DFT results

compound; system; theory; remark; result
α-cristobalite SiO2 (101) with silanol number α_OH = 4.9 nm⁻² (single silanols); "O atom (in C3H9O5Si; bonded to O and Si) of the adsorbed product of the step O-SiMe(OMe)2* + O3 → O-Si(OMe)2(OOOMe)* (earlier: SiMe(OMe)3 binds at O-H and loses OMe as MeOH), adsorbed at an areal density of 0.61/nm²"; r²SCAN ΔSCF on r²SCAN+rVV10 geometries; "not checked against measurements; the product may have lower forms"; O 1s BE shift due to initial-state effects (reference: O attached to one O in an isolated O3 molecule) -1.45 eV
hydroxylated hexagonal La2O3(0001) (10.0 OH/nm²); "O atom (bonded to H and C, and to La of the surface; donating an H bond to O) of intact adsorbed HCOOH, adsorbed at an areal density of 0.83/nm²"; r²SCAN ΔSCF on r²SCAN+rVV10 geometries; "not checked against measurements; one of several forms of this termination; the surface is metastable, as it has a lower form; at best metastable, as a reacted form is lower; a bond of the surface opens"; ΔE_IS(O 1s) relative to O bonded to H and C in gaseous HCOOH -2.58 eV